DFT results

gaseous NCl2⁺, singlet, cation of: nitrogen dichloride by ωB97X-D3(BJ) → N-Cl distance (center to ligand) 1.591 Å, Cl-N-Cl angle 117 degrees
gaseous NClBr2⁺, doublet, cation of: dibromochloroamine by ωB97X-D3(BJ) → N-Cl distance 1.640 Å, N-Br distance (center to ligand) 1.806 Å, Br-N-Br angle 121 degrees, Br-N-Cl angle 120 degrees